First-principles data

Calculations on Lu2C3N6 [R-3c] (+0.8% uniaxial strain along [1-100]) with PBEsol yield an elastic strain energy of 0.137 meV/atom and an applied uniaxial stress (σ > 0 for tension) of 0.367 GPa.

Calculations on TiW₂CN₂ [P3m1, No. 156] with LAK yield a DOS within ~0.2 eV of EF of 0.351 states/eV per atom.

With SOGGA, we obtain for ordered Mg₀.₅Hg₀.₂₅Zn₀.₂₅Se₀.₂₅Te₀.₇₅ [Cm, No. 8] a hole effective mass (harmonic mean over directions) of 0.177 m_e and a ΔE_mix vs. Cm Mg₃ZnSeTe₃ and Cm Hg₃ZnSeTe₃ of 20.76 meV/atom.

With PBEsol, we obtain for PbTe₃ [P4/mmm, No. 123] a cell volume per atom of 32.4 Å³ per atom.